First-principles data

OH adsorbed on the Mo (110) facet
functional: rev-vdW-DF2
closest O(ads)–Mo(surf) contact: 2.14 Å
adsorbate O–H bond length: 0.97 Å

CH3O adsorbed on Mo/Si-terminated tetragonal MoSi2(110)
functional: rev-vdW-DF2
closest O(ads)–Mo(surf) contact: 1.92 Å
maximum C-H bond length within the adsorbate: 1.11 Å
adsorbate C–O bond length: 1.40 Å